Calculated properties

## cadmium telluride (CdTe), point defect Zr_Cd
DD-RSH-CAM results
distance from the Zr atom to its nearest neighbour, Te (charge +2): 2.75 Å
displacement of the Zr atom from the lattice site (charge +2): 0.08 Å
distance from the Zr atom to its nearest neighbour, Te (charge +1): 2.82 Å
displacement of the Zr atom from the lattice site (charge +1): 0.08 Å
distance from the Zr atom to its nearest neighbour, Te (charge 0): 2.83 Å
displacement of the Zr atom from the lattice site (charge 0): 0.04 Å